DFT results

Formula  Symmetry  Case  Theory  Result
TbSn3Bi5  Pm, monoclinic  without spin polarization  r2SCAN+rVV10  crystallographic density Dx 8.56 g/cm³; electronic density of states at the Fermi level N(EF) 0.162 per eV per atom
Y4Ge  P21/c, monoclinic  -  r2SCAN  crystallographic density Dx 4.78 g/cm³; energy above the convex hull of competing phases 41 meV atom⁻¹; cohesive energy Ec 4.53 eV atom⁻¹; electronic density of states at the Fermi level N(EF) 0.53 per eV per atom
In2N  P-3m1, trigonal  -  r2SCAN  crystallographic density Dx 7.00 g/cm³; cohesive energy Ec 2.85 eV atom⁻¹; electronic density of states at the Fermi level N(EF) 0.429 per eV per atom
SiN2O7  P1, triclinic  -  r2SCAN+rVV10  crystallographic density Dx 2.20 g/cm³; energy above the convex hull of competing phases 17 meV atom⁻¹; cohesive energy Ec 4.48 eV atom⁻¹